Computed values

(0001)-oriented β-Si₃N₄ with 6.0 NH₂ and 6.0 NH surface species per nm², band of the symmetric N-H stretch of weakly hydrogen-bonded NH2 bonded to Hf and Si (one mode per cell) at the reacting site after the step N-H* + HfCl4 → N-HfCl3* + HCl, computational cell 1.5 nm² in area
functional: GGA-PBEsol
remark: not checked against measurements; the product may have lower forms; rough, from few k-points
infrared intensity (per cell, summed over both in-plane directions): 200 km/mol

amorphous InGaZnO4 with 6.9 OH per nm², band of the Si-H stretch of SiH3 bonded to O (the highest in wavenumber of 3 such; one mode per cell) at the reacting site after the step O-H* + SiH3(NiPr2) → O-SiH3* + HNiPr2, 1.2 nm² cell
functional: r2SCAN+rVV10
remark: not checked against measurements; one small patch, and a learned potential made the glass; the product may have lower forms
infrared intensity (per cell, field normal to the surface): 35 km/mol

bare Ru(0001), band of the antisymmetric N-C stretch of CH3 bonded to N (the highest in wavenumber of 3 such; one mode per cell) at the reacting site after the step Ti(NMe2)4 → Ti(NMe2)3* + NMe2*, 1.0 nm² cell
functional: r2SCAN+rVV10
remark: not checked against measurements; the product may have lower forms
infrared intensity (per cell, field normal to the surface): 1.4 km/mol

hydroxylated α-Al₂O₃(0001) surface with 15.3 bridging OH groups per nm², band of the O-H stretch of hydrogen-bonded OH bonded to two Al and Ti (the lower in wavenumber of 2 such; one mode per cell) at the reacting site after the step O-SiMe3* + TiCl4 → O-TiCl3* + SiMe3Cl (earlier: SiMe3(NMe2) binds at O-H and loses NMe2 as HNMe2), computational cell 1.4 nm² in area
functional: r2SCAN+rVV10
remark: not checked against measurements; the product may have lower forms
infrared intensity (per cell, field normal to the surface): 3.7 km/mol

α-cristobalite SiO₂(101) surface with 4.9 single silanol groups per nm², band of the O-H stretch of weakly hydrogen-bonded OH bonded to Si (one mode per cell) at the reacting site before the step O-SiMe3* + InMe3 → O-InMe2* + SiMe4 (earlier: SiMe3(NMe2) binds at O-H and loses NMe2 as HNMe2), computational cell 1.6 nm² in area
functional: GGA-PBEsol
remark: not checked against measurements; rough, from few k-points
infrared intensity (per cell, summed over both in-plane directions): 420 km/mol

(OH + H)/AlN(101̄0) at full coverage (one OH atop each surface Al, one H atop each surface N), band of the Al-O stretch of OH bonded to Al (mixed with the bend of OH bonded to Al; motion of the slab's own bonds; 4 modes per cell) at the reacting site before the step O-H* + HfCl4 → O-HfCl3* + HCl, computational cell 0.9 nm² in area
functional: HSE06-D3(BJ)
remark: not checked against measurements; this method's intensities are noisy here, and weak ones by twofold or more
infrared intensity (per cell, field normal to the surface): 250 km/mol

Ir(111) + 1/4 ML O (fcc hollows, 2×2), band of the bend of CH bonded to two C and Ru (mixed with the bend of OH bonded to two Ir; the 7th highest in wavenumber of 7 such; one mode per cell) at the reacting site after the step RuCp2 → C10H9Ru* + H* (RuCp2 dissociates at a C-H bond of a ring), computational cell 1.0 nm² in area
functional: r2SCAN+rVV10
remark: not checked against measurements; the product may have lower forms
infrared intensity (per cell, field normal to the surface): 3.5 km/mol

pristine Mo(110), band of the symmetric C-H stretch of CH3 bonded to C (one mode per cell) at the reacting site after the step Pt(MeCp)Me3 → Pt(MeCp)Me2* + Me*, computational cell 1.1 nm² in area
functional: rev-vdW-DF2
remark: not checked against measurements; other bonds also changed, which the equation doesn't show; the product may have lower forms
infrared intensity (per cell, field normal to the surface): 21 km/mol

Ge(100)-(2×1) with 0.5 ML OH and 0.5 ML H (one of each on every dimer, OH all on one side of the row), band of the bend of OH bonded to Ge (4 modes per cell), computational cell 1.3 nm² in area
functional: r2SCAN+rVV10
remark: not checked against measurements
infrared intensity (per cell, field normal to the surface): 140 km/mol

H-passivated Si(100)-2×1 surface made up of H–Si–Si–H dimers, band of the symmetric N-C stretch of CH2 bonded to C and N (mixed with the C-C stretch of CH3 bonded to C; rock of CH3 bonded to C; the higher in wavenumber of 2 such; one mode per cell) at the reacting site after the step Si-H* + Hf(NEt2)4 → Si-Hf(NEt2)3* + HNEt2, computational cell 1.2 nm² in area
functional: GGA-PBEsol
remark: not checked against measurements; the product may have lower forms
infrared intensity (per cell, field normal to the surface): 0.1 km/mol

hydroxylated m-HfO₂(1̄11) with 2.3 terminal and 2.3 bridging OH groups per nm², band of the bend of OH bonded to two Hf (the 4th highest in wavenumber of 4 such; one mode per cell) at the reacting site after the step O-H* + SiCl4 → O-SiCl3* + HCl, computational cell 1.3 nm² in area
functional: GGA-PBEsol
remark: not checked against measurements; the product may have lower forms; rough, from few k-points
infrared intensity (per cell, summed over both in-plane directions): 210 km/mol